First-principles data

* RbAuSeS2 (space group C2/c): r2SCAN+D4 me* 0.57 m₀
* Ba6PtS5 (space group C2/m): HSE06 me* 1.25 m₀